monoclinic HfO2 (space group P21/c), Si on Hf's site next to W on Hf's site, charge -2, spin 1, about C1 symmetry, nucleus: O with 1 Si at 1.67 Å and 2 Hf at 2.11 to 2.19 Å, 4.43 Å from the atom with the most spin / r2SCAN on HSE06 geometries (remark: may be spin-contaminated; in a test radical the isotropic part was over 25% off the all-electron value) / isotropic ¹⁷O hyperfine coupling a 31.9 MHz / axial ¹⁷O hyperfine coupling b (A∥ = a + 2b) 4.32 MHz
surface reaction SiH₃CH₃_ad → SiH₂CH₃_ad + H_ad on Si-terminated WSi₂(112) (tetragonal phase) in the presence of 8.0 coadsorbed Cl per nm², 1.24 nm² of surface per periodic cell / r2SCAN+rVV10//rev-vdW-DF2 (remark: the same calculation in rev-vdW-DF2 missed its lab check on clean surfaces' barriers; the layer has a lower arrangement that the search missed; the surface itself rearranges; counts from the reactant's rearranged layer; the top may be too high, as its layer is in a higher form than the reactant's; may include a further rebuilding of the surface; it binds differently on the clean surface) / energy of the transition state less that on the clean surface, both relative to the gas 1.52 eV
reactant complex of the gas-phase protolysis Nb((CH3)3CN)(N(CH3)2)3 + (CH3)3CNH2 → Nb((CH3)3CNH)((CH3)3CN)(N(CH3)2)2 + HN(CH3)2, multiplicity = 1 / ωB97M-V//ωB97X-D3(BJ) (remark: not checked against measurements) / enthalpy at 298 K relative to the separated reactants -36.7 kJ/mol
alpha-Al₂O₃, chlorine–calcium defect pair (Cl(O)–Ca(Al)), charge +2, spin 1, about C1 symmetry, nucleus: Ca with 7 O at 2.09 to 2.84 Å and 1 Cl at 2.50 Å, part of the defect, 4.04 Å from the atom with the most spin / PBEsol on HSE06 geometries (remark: the isotropic part lacks core polarization) / isotropic ⁴³Ca hyperfine coupling a -8.15 MHz / axial ⁴³Ca hyperfine coupling b (A∥ = a + 2b) -1.86 MHz
amorphous Ga-Zn-O with Ga:Zn = 1:2, Ga atom (bonded to 4 O at 1.80 to 1.88 Å), melt-quench model no. 7, without defects / r²SCAN (remark: such values missed their lab check; a learned potential made the glass) / quadrupole coupling C_Q of ⁷¹Ga -8.3 MHz / field-gradient asymmetry η 0.81
a-In–Ga–Zn–O with cation ratio In:Ga:Zn = 2:3:1, O atom (bonded to 2 In and 2 Ga; 3.56 Å from the defect) at interstitial H (charge -1; as H on metal; nearest metals Ga at 1.7 Å, In at 1.9 Å, Ga at 2.8 Å, Ga at 3.0 Å and Ga at 3.0 Å) / r²SCAN (remark: not checked against measurements; a learned potential made the glass; usually not the lowest form at this charge; without the cell's charged background, about 0.2 eV higher per unit of positive charge; with the core hole its sign may differ) / initial-state O 1s binding-energy shift (relative to its element's mean in the defect-free film) -0.41 eV / initial-state O 1s binding-energy shift (relative to the same atom without the defect) 0.05 eV
Ga₂O₃ in the amorphous phase, Ga atom (bonded to 4 O; 3.46 Å from the defect) at an O vacancy (charge 0; the missing O was bonded to 4 Ga; nearest metals Ga at 1.2 Å, Ga at 1.7 Å, Ga at 2.2 Å, Ga at 2.5 Å and Ga at 3.5 Å) / LAK on r2SCAN geometries (remark: such values missed their lab check; a learned potential made the glass; the sign means little, as η is near 1) / quadrupole coupling C_Q of ⁷¹Ga -8.5 MHz
InGaZnO₄ (space group P2/m), oxygen–aluminum defect pair (Oᵢ–Al(Ga)), cation-ordered structure, total magnetic moment 0 μB for q = +2 and 1 μB for q = +1 / DD-r2SCAN (remark: one vibration describes it poorly; from an extrapolated curve; such values missed their lab check) / Huang Rhys factor (charge +2, from the geometry of charge +1) 58 / Huang Rhys factor (charge +1, from the geometry of charge +2) 140
Al₂O₃ on the cation-terminated (001) face of In₀.₅Ga₀.₅As, O atom (bonded to 1 Si at 1.70 Å, 1 Al at 1.88 Å and 1 In at 2.36 Å; bonded to the added Si; 0.4 Å into the amorphous Al2O3 from the interface) at a Ga dangling bond (backed by two As and one O) with Si in place of the Ga (charge 0; 0.2 Å into the In0.5Ga0.5As from the interface) in a stack / r2SCAN ΔSCF on HSE06 geometries (remark: atoms' shifts narrowly missed their lab check; one small model of the interface; the alloy is an ordered stand-in) / core-level O 1s binding-energy shift (relative to the same atom without the defect) 0.57 eV
the reactant complex of the gas-phase protolysis Zr(CH3O)3Cl + CH3OH → Zr(CH3O)4 + HCl, singlet / r2SCAN-D4//ωB97X-D3(BJ) (remark: not checked against measurements) / enthalpy at 298 K relative to the separated reactants -56.1 kJ/mol
polar orthorhombic ZrO₂ (space group 29) with cation-site Pr at 6.25% and compensating O vacancies on 1.56% of the O sublattice, stress-free, single Zr₃₀Pr₂O₆₃ special quasirandom structure, collective polarization reversal through the nonpolar tetragonal intermediate / r2SCAN+rVV10 / mean travel of the anions relative to the cations 0.517 Å / effective charge of an anion over its travel -1.97 e
Ag (space group Fm-3m), Rh solute / optB86b-vdW on r2SCAN geometries (remark: the same calculation in r2SCAN missed its lab check on differences between solutes) / equilibrium activation energy of diffusion by vacancies, from its most stable site 2.20 eV